| formula | symmetry | case | theory | remark | result |
|---|---|---|---|---|---|
| O3SbY | R3m, #160 | at 1.5 GPa | DFT (LDA) | - | mean atomic volume 16.4 Å³ per atom |
| PtWZr6 | I4/mmm, #139 | - | DFT-HSE06 | - | minimum optical phonon frequency ω_min at the Γ point (imaginary modes negative) 103.5 cm^-1 |
| AgB2LiTe4 | I-4, #82 | - | DFT-PBEsol | - | mean atomic volume 23.1 Å³ per atom |
| zinc-blende gallium(III) nitride | - | -2.4% biaxial strain parallel to (001), zero out-of-plane strain | WC | - | strain energy 20.85 meV/atom; average in-plane normal stress (+ tensile, − compressive) -11.76 GPa |
| Al2MgSe4 | I422, #97 | - | DFT-PBEsol | - | hole effective mass (harmonic mean over directions) 0.673 mₑ |
| Nb4S3Se5 | P3m1, #156 | -1.2% strain applied along the [1-100] axis | r2SCAN+D3(BJ) | - | near-Fermi-level density of states (DOS, window half-width ≈ 0.4 eV) 0.699 states/eV per atom; strain energy 1.296 meV/atom; axial stress under uniaxial loading (tensile positive) -1.709 GPa |
| Ca2ClCuO2 | R-3m, #166 | - | DFT-r2SCAN | - | mean atomic volume 18.2 Å³ per atom |
| Bi2CdGe | I-42d, #122 | - | PET-OMAD-S (machine-learned potential) | without LO-TO splitting | highest optical phonon frequency at Γ 180 cm^-1 |